Simulation summary

Measurements on YCCl (C2/m) find a band gap of 0 eV (a metal, no gap). According to rev-vdW-DF2, YCCl (C2/m) has a calculated E_gap of 0.0 eV.

According to r²SCAN, the (0001) surface plane of MgFe₆Ge₆ (P6/mmm) has a specific surface energy of 1.3 J m-2.

According to r²SCAN, NaSc4As2Te3 (P63/mmc) has a V/N of 25 Å³ per atom.

At the HSE06 level, Na3AgMg4(PO4)4·4H2O (P1) shows a calculated E_gap with SO coupling of 5.02 eV, a volumetric mass density of 2.78 g cm⁻³ and a decomposition energy (negative if stable) of 13 meV/atom.

According to r2SCAN+rVV10, NaCl-type ErSb has a shear modulus of 44 GPa and a Young modulus of 109 GPa.

At the r²SCAN level, the (100) surface plane of AgInGeSe₂S₂ (C2) shows an ionization potential (IP) of 6.3 eV.

At the r²SCAN level, Na₂ZnTiS₄ (I4̄) shows a magnetization M of 0.0 μB per atom.

According to r²SCAN, CaSO₄ (Cmcm) has a magnetization M of 0.0 μB per atom.

According to r2SCAN+rVV10, ilmenite-type ZnGeO₃ (R3̄) has a V/N of 10 Å³ per atom.

Experiment gives Sr2SiO4 (Pnma) a formation enthalpy of -2305 kJ/mol, or -3.413 eV/atom (orthorhombic, 298 K). According to r²SCAN, Sr₂SiO₄ (Pnma) has an E_f of -3.2 eV/atom.

At the r²SCAN level, PdBi₃ (P2/c) shows a volumetric mass density of 10.99 g cm⁻³, a decomposition energy (negative if stable) of 44 meV/atom, an atomisation energy per atom of 2.85 eV/atom and a density of states at the Fermi level of 0.42 per eV per atom.

According to HSE06, two-layer pseudowollastonite (CaSiO₃) (C2/c) has a calculated Eg^dir of 6.62 eV.

According to r2SCAN+rVV10, AgCuReCl₆ (P2₁) has a V/N of 22 Å³ per atom.

As measured, MgF2 (Pbcn) has a bulk modulus of 69 GPa (α-PbO2 type). At the r²SCAN level, MgF2 (Pbcn) shows a bulk modulus B of 102 GPa.

At the r2SCAN+rVV10 level, RhSbS (Pca2₁) shows a bulk modulus B of 138 GPa.

At the the study of adsorption in HSE06+D4 (starting from r2SCAN's structures) level, the (021) surface of W3ReSi8 (Cmmm) shows an energy of adsorption of hydrogen from D4-corrected HSE06 of -0.74 eV, an energy of adsorption of chlorine from D4-corrected HSE06 of -1.20 eV and a hydrogen adsorption energy minus chlorine adsorption energy using HSE06 with the D4 dispersion correction of 0.46 eV.